Simulation summary

With HSE06, we obtain for V_O defect in the interface region of a-HfO2 on a-Al2O3 (0.5 Å deep in the a-HfO2 layer measured from interface 2, bonded to 1 Al and 3 Hf) (remark: one site in one model; not converged with the cell's size; this method missed its lab check) a defect level (0/-2) above E_V of a-HfO2 of 4.34 eV, a thermodynamic transition level (0/-2), energy below the conduction band minimum of amorphous HfO2 of 1.22 eV, a defect level (0/-2) above E_V of a-Al2O3 of 4.09 eV and a thermodynamic transition level (0/-2), energy below the conduction band minimum of amorphous Al2O3 of 1.35 eV.
Calculations on a silicon vacancy (V_Si) in the vicinity of the Si(001)-HfO2 interface (on the Si side, 8.5 Å from interface 1 (HfO2 on the top (001) face of Si), site with 4 Si nearest neighbors) with HSE06 (remark: one site in one model; the defect moves or rebonds away from this site; not converged with the cell's size; this method missed its lab check) yield a defect level (-1/-2) above E_V of a-HfO2 of 3.30 eV and a thermodynamic transition level (-1/-2), energy below the conduction band minimum of amorphous HfO2 of 2.26 eV.
With HISS, we obtain for H-decorated O vacancy near the interface of amorphous HfO2 on amorphous SiO2 (z = 1.2 Å into amorphous HfO2, with z = 0 at interface 1) (remark: one site in one model; includes a wider rearrangement of the stack; its rebonding leaves an atom further out short of a bond; its depth differs with its charge; the same calculation in HSE06 missed its lab check) a defect level (+1/-1) above E_V of a-HfO2 of 5.26 eV.